Calculated properties

Formula; Case; Method; Remark; Result
Si(100)-(2×1), with one H on each dimer atom; etch step (*Si)2(*SiH)SiF + H2O(g) → (*Si)(*SiH)SiF(OH) + *SiH (H2O breaking the Si-Si back bond), 1.18 nm² cell; RPBE//r²SCAN+rVV10; not checked against measurements; "reactant adsorption energy before reaction (negative means binding) 0.06 eV; reaction energy referenced to the separated reactants 0.13 eV"
silanol-terminated SiO2(101) in the α-cristobalite structure, αOH = 4.9 OH/nm² (single silanols only); "reaction O-InMe2* + H2O → O-InMe(OH)* + CH4 (co-reactant's ligand exchange; following O-H* + InMe3 → O-InMe2* + CH4; the grafted In is bonded to one O and one OH of the surface), 1.63 nm² cell"; ωB97M-V//r²SCAN+rVV10; not checked against measurements; "reactant adsorption energy (negative if bound) -0.73 eV; E(separated products) − E(separated reactants) -0.87 eV; reaction energy to the adsorbed product state, referenced to the separated reactants, before desorption -1.05 eV; desorption energy of the gas-phase product 0.18 eV"